Simulation summary

crystal, space group, case, theory, strain normal to the (0001) plane [%]
trigonal TiMoN₂, "P3m1, #156", (0001) plane strained biaxially by -1.2%, DFT-PBE, 0.692